Calculated properties

formula, symmetry, case, functional, volume [Å³ per atom]
Pb2SnSe3, Fmmm, -, GGA-PBEsol, 27.7
Cd2AsI, R-3m, "(10-10) biaxial strain, ε = +1%", PET-OMat-S (machine-learned potential), 28.3